Crystal; Space group; Method; Remark; Formation energy [eV per atom]
ordered ZnTe0.75Se0.25; #215; revTPSS; -; -0.41
LiMn2O3; C2/c; DFT (r2SCAN); "not the ground state; doubtful: it includes the strain energy of another functional's geometry"; -2.03
magnesium hafnium zirconium oxide Mg2HfZrO6; #123; DFT (PBE); -; -2.58
gallium indium aluminum nitride GaInAlN3; #44; DFT-LDA; doubtful: it includes the strain energy of another functional's geometry; -0.72
AgSnN; P63mc; DFT (PBEsol); -; 0.35
CuFeSiO4; Pnma; PBE+U; -; -2.05
intermetallic RuNiAl2; #123; DFT (PBEsol); -; -0.68
TaP (tantalum phosphide); #189; PET-OMat-S (machine-learned potential); -; -0.30
AsP2; #11; PBE+D3(BJ); -; 0.15
magnesium zirconium titanium oxide Mg2ZrTiO6; #87; DFT (r2SCAN); doubtful: it includes the strain energy of another functional's geometry; -3.02
Si3Sb4; #176; rVV10; doubtful: it includes the strain energy of another functional's geometry; 0.44
hafnium titanium zirconium selenide HfTiZr2Se8; #121; DFT (PBE); -; -1.01